Relaxed structures from a DFT study of Zr(CH3)Cp2 adsorbed on Al-terminated D023-ZrAl3(110)

They can include metastable forms and reference structures, such as a clean host or a free molecule. Learned potentials proposed many of the starting structures, and made any amorphous part.

A slab (Al110C11H13Zr31), relaxed in rev-vdW-DF2 with the first 80 atoms held:
165
Lattice="16.5987 0 0 -7.5872 14.7631 0 0 0 27.5" pbc="T T F"
Al 8.299 0 6
Al 15.389 0.738 6
Al 5.881 1.476 6
Al 12.971 2.215 6
Al 3.462 2.953 6
Al 10.552 3.691 6
Al 1.044 4.429 6
Al 8.134 5.167 6
Al -1.375 5.905 6
Al 5.715 6.643 6
Al -3.794 7.382 6
Al 3.296 8.12 6
Al 10.386 8.858 6
Al 0.878 9.596 6
Al 7.968 10.334 6
Al -1.541 11.072 6
Al 5.549 11.81 6
Al -3.959 12.549 6
Al 3.131 13.287 6
Al -6.378 14.025 6
Al 3.546 0.37 7.417
Zr 10.692 1.2 7.417
Zr 1.07 1.753 7.417
Al 8.216 2.583 7.417
Al -1.292 3.323 7.417
Zr 5.854 4.153 7.417
Zr 12.831 4.705 7.417
Al 3.379 5.535 7.417
Al 10.47 6.275 7.417
Zr 1.017 7.105 7.417
Zr 7.994 7.658 7.417
Al -1.458 8.488 7.417
Al 5.633 9.228 7.417
Zr -3.82 10.058 7.417
Zr 3.157 10.611 7.417
Al 10.303 11.441 7.417
Al 0.796 12.181 7.417
Zr 7.942 13.011 7.417
Zr -1.68 13.563 7.417
Al 5.466 14.393 7.417
Al 8.299 0 8.834
Al 15.389 0.738 8.834
Al 5.881 1.476 8.834
Al 12.971 2.215 8.834
Al 3.462 2.953 8.834
Al 10.552 3.691 8.834
Al 1.044 4.429 8.834
Al 8.134 5.167 8.834
Al -1.375 5.905 8.834
Al 5.715 6.643 8.834
Al -3.794 7.382 8.834
Al 3.296 8.12 8.834
Al 10.386 8.858 8.834
Al 0.878 9.596 8.834
Al 7.968 10.334 8.834
Al -1.541 11.072 8.834
Al 5.549 11.81 8.834
Al -3.959 12.549 8.834
Al 3.131 13.287 8.834
Al -6.378 14.025 8.834
Zr 3.488 0.276 10.25
Al 10.634 1.106 10.25
Al 1.127 1.846 10.25
Zr 8.273 2.676 10.25
Zr -1.349 3.229 10.25
Al 5.797 4.059 10.25
Al 12.889 4.799 10.25
Zr 3.436 5.629 10.25
Zr 10.413 6.182 10.25
Al 0.96 7.012 10.25
Al 8.051 7.752 10.25
Zr -1.401 8.582 10.25
Zr 5.576 9.134 10.25
Al -3.877 9.964 10.25
Al 3.214 10.704 10.25
Zr 10.36 11.534 10.25
Zr 0.738 12.087 10.25
Al 7.885 12.917 10.25
Al -1.623 13.657 10.25
Zr 5.523 14.487 10.25
Al 8.303 0.003 11.582
Al 5.883 1.482 11.578
Al 3.466 2.953 11.581
Al 1.047 4.425 11.578
Al -1.374 5.899 11.559
Al 12.792 7.38 11.629
Al 10.385 8.859 11.639
Al 7.963 10.335 11.562
Al 5.547 11.813 11.581
Al 3.127 13.29 11.585
Al 15.37 0.749 11.719
Al 12.986 2.206 11.718
Al 10.541 3.705 11.722
Al 8.153 5.156 11.722
Al 5.699 6.649 11.716
Al 3.313 8.108 11.714
Al 0.873 9.601 11.692
Al -1.532 11.065 11.706
Al -3.979 12.559 11.714
Al -6.371 14.023 11.702
Zr 1.076 1.767 13.043
Zr 12.854 4.726 13.042
Zr 1.017 7.096 13.044
Zr 7.991 7.669 13.041
Zr 3.16 10.616 13.041
Zr 7.931 12.998 13.049
Zr -1.676 13.579 13.041
Zr 10.687 1.194 13.056
Zr 5.854 4.141 13.051
Zr -3.841 10.043 13.053
Al 10.455 6.237 13.338
Al 10.324 11.486 13.347
Al 3.505 0.312 13.375
Al 8.271 2.668 13.414
Al -1.332 3.243 13.405
Al 3.429 5.603 13.388
Al 5.573 9.141 13.389
Al 0.726 12.07 13.368
Al 5.51 14.469 13.414
Al -1.388 8.621 13.476
Al 5.881 1.474 14.23
Al 3.462 2.959 14.234
Al 1.05 4.437 14.226
Al -1.355 5.904 14.184
Al 7.922 10.329 14.204
Al 5.53 11.804 14.228
Al 3.122 13.28 14.232
Al 0.712 14.752 14.23
Al -3.77 7.365 14.447
Al 10.295 8.806 14.38
Al 12.985 2.222 14.548
Al 5.712 6.642 14.544
Al 3.322 8.093 14.524
Al -3.969 12.561 14.516
Al -6.364 14.035 14.499
Al 15.382 0.745 14.551
Al 10.551 3.734 14.554
Al 8.169 5.179 14.558
Al 0.939 9.565 14.619
Al -1.618 11.175 14.677
Zr -4.259 9.752 16.089
H 9.848 11.742 16.256
H 12.174 6.32 16.486
C 12.742 7.266 16.539
H 0.756 12.005 16.631
C 0.182 11.096 16.805
H -2.855 7.025 16.93
C 0.707 9.769 16.858
H 1.764 9.539 17
C -1.211 11.033 17.036
C 10.522 11.256 16.96
C -0.378 8.889 17.193
H -1.835 11.9 17.249
H -0.297 7.811 17.318
H 12.199 7.807 17.345
C -1.533 9.651 17.313
H -4.491 12.814 17.271
H 9.456 9.34 17.431
C -4.873 11.816 17.479
C 10.321 9.984 17.566
H -2.47 9.27 17.728
C -4.324 10.89 18.397
C 11.414 9.761 18.452
H -3.414 11.026 18.977
H 11.544 8.897 19.101

A slab (Al110C11H13Zr31), relaxed in rev-vdW-DF2 with the first 80 atoms held:
165
Lattice="16.5987 0 0 -7.5872 14.7631 0 0 0 27.5" pbc="T T F"
Al 8.299 0 6
Al 15.389 0.738 6
Al 5.881 1.476 6
Al 12.971 2.215 6
Al 3.462 2.953 6
Al 10.552 3.691 6
Al 1.044 4.429 6
Al 8.134 5.167 6
Al -1.375 5.905 6
Al 5.715 6.643 6
Al -3.794 7.382 6
Al 3.296 8.12 6
Al 10.386 8.858 6
Al 0.878 9.596 6
Al 7.968 10.334 6
Al -1.541 11.072 6
Al 5.549 11.81 6
Al -3.959 12.549 6
Al 3.131 13.287 6
Al -6.378 14.025 6
Al 3.546 0.37 7.417
Zr 10.692 1.2 7.417
Zr 1.07 1.753 7.417
Al 8.216 2.583 7.417
Al -1.292 3.323 7.417
Zr 5.854 4.153 7.417
Zr 12.831 4.705 7.417
Al 3.379 5.535 7.417
Al 10.47 6.275 7.417
Zr 1.017 7.105 7.417
Zr 7.994 7.658 7.417
Al -1.458 8.488 7.417
Al 5.633 9.228 7.417
Zr -3.82 10.058 7.417
Zr 3.157 10.611 7.417
Al 10.303 11.441 7.417
Al 0.796 12.181 7.417
Zr 7.942 13.011 7.417
Zr -1.68 13.563 7.417
Al 5.466 14.393 7.417
Al 8.299 0 8.834
Al 15.389 0.738 8.834
Al 5.881 1.476 8.834
Al 12.971 2.215 8.834
Al 3.462 2.953 8.834
Al 10.552 3.691 8.834
Al 1.044 4.429 8.834
Al 8.134 5.167 8.834
Al -1.375 5.905 8.834
Al 5.715 6.643 8.834
Al -3.794 7.382 8.834
Al 3.296 8.12 8.834
Al 10.386 8.858 8.834
Al 0.878 9.596 8.834
Al 7.968 10.334 8.834
Al -1.541 11.072 8.834
Al 5.549 11.81 8.834
Al -3.959 12.549 8.834
Al 3.131 13.287 8.834
Al -6.378 14.025 8.834
Zr 3.488 0.276 10.25
Al 10.634 1.106 10.25
Al 1.127 1.846 10.25
Zr 8.273 2.676 10.25
Zr -1.349 3.229 10.25
Al 5.797 4.059 10.25
Al 12.889 4.799 10.25
Zr 3.436 5.629 10.25
Zr 10.413 6.182 10.25
Al 0.96 7.012 10.25
Al 8.051 7.752 10.25
Zr -1.401 8.582 10.25
Zr 5.576 9.134 10.25
Al -3.877 9.964 10.25
Al 3.214 10.704 10.25
Zr 10.36 11.534 10.25
Zr 0.738 12.087 10.25
Al 7.885 12.917 10.25
Al -1.623 13.657 10.25
Zr 5.523 14.487 10.25
Al 8.301 0 11.58
Al 5.882 1.475 11.568
Al 3.46 2.95 11.577
Al 1.044 4.428 11.585
Al -1.374 5.905 11.583
Al -3.794 7.38 11.582
Al 10.387 8.86 11.569
Al 7.968 10.337 11.573
Al 5.549 11.811 11.585
Al 3.131 13.286 11.582
Al 15.383 0.742 11.706
Al 12.988 2.204 11.722
Al 10.535 3.701 11.721
Al 8.15 5.157 11.72
Al 5.698 6.654 11.72
Al 3.312 8.11 11.723
Al 0.863 9.605 11.723
Al -1.528 11.063 11.717
Al -6.359 14.014 11.716
Al -3.982 12.562 11.752
Zr 10.681 1.19 13.049
Zr 5.845 4.14 13.049
Zr 12.836 4.719 13.049
Zr 8.001 7.672 13.049
Zr -3.82 10.045 13.044
Zr -1.667 13.567 13.038
Zr 1.073 1.742 13.06
Zr 1.013 7.09 13.053
Zr 3.168 10.621 13.052
Zr 7.953 13.013 13.063
Al 3.47 0.229 13.447
Al 8.263 2.663 13.409
Al -1.338 3.254 13.389
Al 3.426 5.612 13.406
Al 10.42 6.196 13.407
Al -1.407 8.561 13.396
Al 5.584 9.148 13.407
Al 10.388 11.569 13.433
Al 0.755 12.103 13.392
Al 5.503 14.464 13.385
Al 5.876 1.474 14.197
Al 3.459 2.947 14.211
Al 1.044 4.412 14.231
Al -1.375 5.903 14.233
Al -3.793 7.389 14.226
Al 10.391 8.86 14.2
Al 7.964 10.338 14.205
Al 5.563 11.816 14.232
Al 3.132 13.288 14.233
Al 0.703 14.76 14.223
Al 15.338 0.765 14.496
Al 12.97 2.214 14.543
Al -1.508 11.057 14.544
Al 10.54 3.699 14.554
Al 8.141 5.163 14.554
Al 5.705 6.649 14.554
Al 3.309 8.111 14.557
Al 0.875 9.598 14.553
Al -3.921 12.509 14.758
Al -6.38 14.035 14.827
H 9.828 10.862 16.278
H -2.041 14.151 16.332
H 3.616 1.256 16.656
H -4.226 10.061 16.686
H 0.776 0.785 16.871
H 8.739 14.099 16.917
C -6.817 14.45 16.943
C 10.4 10.998 17.194
C -2.665 14.282 17.213
C 3.928 0.524 17.4
C -4.844 10.603 17.398
Zr -4.85 13.102 17.473
H -6.526 14.267 18.028
C 9.927 11.603 18.381
C -2.58 13.534 18.417
H 8.93 12.011 18.533
H -1.908 12.697 18.594
C 3.427 0.408 18.725
C -4.484 10.99 18.717
H 2.664 1.037 19.178
H -3.522 10.816 19.191
C -5.61 11.623 19.323
C -3.5 14.085 19.351
H -5.662 12.007 20.338
H -3.666 13.738 20.368

A slab (Al110C11H13Zr31), relaxed in rev-vdW-DF2 with the first 80 atoms held:
165
Lattice="16.5987 0 0 -7.5872 14.7631 0 0 0 27.5" pbc="T T F"
Al 8.299 0 6
Al 15.389 0.738 6
Al 5.881 1.476 6
Al 12.971 2.215 6
Al 3.462 2.953 6
Al 10.552 3.691 6
Al 1.044 4.429 6
Al 8.134 5.167 6
Al -1.375 5.905 6
Al 5.715 6.643 6
Al -3.794 7.382 6
Al 3.296 8.12 6
Al 10.386 8.858 6
Al 0.878 9.596 6
Al 7.968 10.334 6
Al -1.541 11.072 6
Al 5.549 11.81 6
Al -3.959 12.549 6
Al 3.131 13.287 6
Al -6.378 14.025 6
Al 3.546 0.37 7.417
Zr 10.692 1.2 7.417
Zr 1.07 1.753 7.417
Al 8.216 2.583 7.417
Al -1.292 3.323 7.417
Zr 5.854 4.153 7.417
Zr 12.831 4.705 7.417
Al 3.379 5.535 7.417
Al 10.47 6.275 7.417
Zr 1.017 7.105 7.417
Zr 7.994 7.658 7.417
Al -1.458 8.488 7.417
Al 5.633 9.228 7.417
Zr -3.82 10.058 7.417
Zr 3.157 10.611 7.417
Al 10.303 11.441 7.417
Al 0.796 12.181 7.417
Zr 7.942 13.011 7.417
Zr -1.68 13.563 7.417
Al 5.466 14.393 7.417
Al 8.299 0 8.834
Al 15.389 0.738 8.834
Al 5.881 1.476 8.834
Al 12.971 2.215 8.834
Al 3.462 2.953 8.834
Al 10.552 3.691 8.834
Al 1.044 4.429 8.834
Al 8.134 5.167 8.834
Al -1.375 5.905 8.834
Al 5.715 6.643 8.834
Al -3.794 7.382 8.834
Al 3.296 8.12 8.834
Al 10.386 8.858 8.834
Al 0.878 9.596 8.834
Al 7.968 10.334 8.834
Al -1.541 11.072 8.834
Al 5.549 11.81 8.834
Al -3.959 12.549 8.834
Al 3.131 13.287 8.834
Al -6.378 14.025 8.834
Zr 3.488 0.276 10.25
Al 10.634 1.106 10.25
Al 1.127 1.846 10.25
Zr 8.273 2.676 10.25
Zr -1.349 3.229 10.25
Al 5.797 4.059 10.25
Al 12.889 4.799 10.25
Zr 3.436 5.629 10.25
Zr 10.413 6.182 10.25
Al 0.96 7.012 10.25
Al 8.051 7.752 10.25
Zr -1.401 8.582 10.25
Zr 5.576 9.134 10.25
Al -3.877 9.964 10.25
Al 3.214 10.704 10.25
Zr 10.36 11.534 10.25
Zr 0.738 12.087 10.25
Al 7.885 12.917 10.25
Al -1.623 13.657 10.25
Zr 5.523 14.487 10.25
Al 8.297 0.003 11.582
Al 5.88 1.476 11.587
Al 3.469 2.948 11.583
Al 1.052 4.425 11.576
Al -1.371 5.896 11.561
Al 12.801 7.385 11.573
Al 7.964 10.333 11.573
Al 5.546 11.811 11.578
Al 3.13 13.291 11.58
Al 15.367 0.753 11.713
Al 12.979 2.202 11.714
Al 10.53 3.704 11.722
Al 8.15 5.165 11.73
Al 5.708 6.653 11.726
Al 3.326 8.104 11.72
Al 10.384 8.862 11.662
Al 0.887 9.593 11.695
Al -1.515 11.054 11.723
Al -3.97 12.554 11.694
Al -6.377 14.023 11.68
Zr 1.071 1.76 13.039
Zr 12.842 4.714 13.029
Zr 1.025 7.078 13.044
Zr -3.816 10.029 13.04
Zr 3.179 10.623 13.043
Zr 7.919 13.01 13.033
Zr 10.676 1.192 13.052
Zr 5.85 4.135 13.057
Zr 8.011 7.687 13.068
Zr -1.683 13.555 13.051
Al 3.479 0.26 13.332
Al 8.26 2.658 13.417
Al -1.342 3.239 13.379
Al 3.432 5.602 13.409
Al 10.441 6.247 13.396
Al 5.597 9.159 13.408
Al 10.368 11.573 13.365
Al 0.722 12.065 13.439
Al 5.501 14.475 13.399
Al -1.369 8.587 13.469
Al 5.868 1.45 14.236
Al 3.463 2.937 14.231
Al 1.05 4.408 14.223
Al -1.35 5.873 14.191
Al -3.754 7.31 14.236
Al 7.976 10.362 14.219
Al 5.557 11.822 14.228
Al 3.127 13.287 14.227
Al 0.699 14.739 14.229
Al 10.377 8.96 14.412
Al 15.36 0.762 14.525
Al 12.972 2.221 14.543
Al 0.955 9.564 14.491
Al 10.548 3.718 14.554
Al 8.163 5.169 14.562
Al 5.716 6.651 14.554
Al 3.33 8.103 14.55
Al -3.919 12.513 14.6
Al -6.442 14.061 14.568
Al -1.575 11.061 14.741
Zr -3.747 9.462 16.101
H 12.619 6.169 16.283
H 2.54 0.391 16.634
C -5.296 14.097 16.707
C 12.63 7.154 16.758
C -1.604 10.906 16.808
C -4.33 13.027 16.785
H 10.415 7.513 17.044
H -1.277 11.937 17.039
H -3.281 13.203 17.027
C -6.578 13.548 16.966
H 9.093 14.111 17.056
H -0.828 10.22 17.178
C -5.075 11.852 17.16
C 10.167 12.16 17.227
C 11.438 7.79 17.286
H -1.798 7.379 17.373
H 9.357 11.462 17.429
C -2.834 7.691 17.489
H -2.473 10.794 17.503
H -4.637 10.94 17.592
C 11.85 8.668 18.321
C -3.34 8.602 18.449
H 11.188 9.295 18.917
H -2.744 9.176 19.156

A slab (Al110C11H13Zr31), relaxed in rev-vdW-DF2 with the first 80 atoms held:
165
Lattice="16.5987 0 0 -7.5872 14.7631 0 0 0 27.5" pbc="T T F"
Al 8.299 0 6
Al 15.389 0.738 6
Al 5.881 1.476 6
Al 12.971 2.215 6
Al 3.462 2.953 6
Al 10.552 3.691 6
Al 1.044 4.429 6
Al 8.134 5.167 6
Al -1.375 5.905 6
Al 5.715 6.643 6
Al -3.794 7.382 6
Al 3.296 8.12 6
Al 10.386 8.858 6
Al 0.878 9.596 6
Al 7.968 10.334 6
Al -1.541 11.072 6
Al 5.549 11.81 6
Al -3.959 12.549 6
Al 3.131 13.287 6
Al -6.378 14.025 6
Al 3.546 0.37 7.417
Zr 10.692 1.2 7.417
Zr 1.07 1.753 7.417
Al 8.216 2.583 7.417
Al -1.292 3.323 7.417
Zr 5.854 4.153 7.417
Zr 12.831 4.705 7.417
Al 3.379 5.535 7.417
Al 10.47 6.275 7.417
Zr 1.017 7.105 7.417
Zr 7.994 7.658 7.417
Al -1.458 8.488 7.417
Al 5.633 9.228 7.417
Zr -3.82 10.058 7.417
Zr 3.157 10.611 7.417
Al 10.303 11.441 7.417
Al 0.796 12.181 7.417
Zr 7.942 13.011 7.417
Zr -1.68 13.563 7.417
Al 5.466 14.393 7.417
Al 8.299 0 8.834
Al 15.389 0.738 8.834
Al 5.881 1.476 8.834
Al 12.971 2.215 8.834
Al 3.462 2.953 8.834
Al 10.552 3.691 8.834
Al 1.044 4.429 8.834
Al 8.134 5.167 8.834
Al -1.375 5.905 8.834
Al 5.715 6.643 8.834
Al -3.794 7.382 8.834
Al 3.296 8.12 8.834
Al 10.386 8.858 8.834
Al 0.878 9.596 8.834
Al 7.968 10.334 8.834
Al -1.541 11.072 8.834
Al 5.549 11.81 8.834
Al -3.959 12.549 8.834
Al 3.131 13.287 8.834
Al -6.378 14.025 8.834
Zr 3.488 0.276 10.25
Al 10.634 1.106 10.25
Al 1.127 1.846 10.25
Zr 8.273 2.676 10.25
Zr -1.349 3.229 10.25
Al 5.797 4.059 10.25
Al 12.889 4.799 10.25
Zr 3.436 5.629 10.25
Zr 10.413 6.182 10.25
Al 0.96 7.012 10.25
Al 8.051 7.752 10.25
Zr -1.401 8.582 10.25
Zr 5.576 9.134 10.25
Al -3.877 9.964 10.25
Al 3.214 10.704 10.25
Zr 10.36 11.534 10.25
Zr 0.738 12.087 10.25
Al 7.885 12.917 10.25
Al -1.623 13.657 10.25
Zr 5.523 14.487 10.25
Al 8.301 0.002 11.58
Al 5.881 1.475 11.58
Al 3.46 2.947 11.582
Al 1.045 4.432 11.572
Al -1.375 5.91 11.568
Al 12.804 7.379 11.58
Al 10.388 8.859 11.58
Al 7.972 10.339 11.583
Al 5.547 11.808 11.575
Al 3.127 13.285 11.568
Al 15.374 0.747 11.72
Al 12.988 2.204 11.72
Al 10.537 3.7 11.72
Al 8.154 5.154 11.72
Al 5.715 6.643 11.69
Al 3.308 8.113 11.721
Al -1.536 11.069 11.701
Al -3.978 12.56 11.722
Al -6.361 14.014 11.72
Al 0.859 9.607 11.753
Zr 10.686 1.19 13.049
Zr 1.077 1.758 13.05
Zr 5.847 4.131 13.047
Zr 12.837 4.715 13.048
Zr 1.017 7.09 13.046
Zr 8.011 7.675 13.046
Zr 3.17 10.619 13.043
Zr -1.673 13.579 13.05
Zr -3.83 10.045 13.051
Zr 7.939 13.001 13.051
Al 3.501 0.295 13.407
Al 8.264 2.655 13.404
Al -1.342 3.237 13.409
Al 10.427 6.199 13.403
Al -1.393 8.576 13.363
Al 5.55 9.117 13.45
Al 10.349 11.514 13.407
Al 0.747 12.082 13.356
Al 5.519 14.477 13.407
Al 3.441 5.663 13.46
Al 5.882 1.475 14.233
Al 3.46 2.957 14.227
Al 1.051 4.423 14.199
Al -1.373 5.901 14.196
Al -3.788 7.377 14.225
Al 10.388 8.858 14.233
Al 7.962 10.334 14.228
Al 5.554 11.805 14.206
Al 3.138 13.286 14.196
Al 0.72 14.759 14.225
Al 5.786 6.603 14.476
Al -1.561 11.087 14.523
Al 15.38 0.744 14.554
Al 12.979 2.209 14.555
Al 10.544 3.696 14.553
Al 8.161 5.151 14.553
Al -3.972 12.557 14.558
Al -6.364 14.016 14.554
Al 0.827 9.626 14.672
Al 3.259 8.152 14.794
H 1.482 12.106 16.278
H -1.158 8.019 16.406
H 0.838 6.202 16.473
H 3.977 11.138 16.64
C 3.813 7.853 16.849
H 3.91 6.756 16.881
H 4.82 8.3 16.852
C -0.468 7.854 17.231
C 1.85 11.593 17.164
C 0.566 6.873 17.284
Zr 1.692 9.105 17.39
C 3.172 11.107 17.372
H 3.461 8.08 17.908
C 1.109 11.344 18.35
C -0.476 8.531 18.481
H 0.065 11.602 18.508
C 1.172 6.934 18.565
C 3.249 10.582 18.691
H -1.155 9.332 18.764
H 1.986 6.304 18.916
H 4.133 10.152 19.158
C 0.535 7.96 19.305
C 1.976 10.731 19.295
H 0.764 8.24 20.329
H 1.713 10.436 20.307
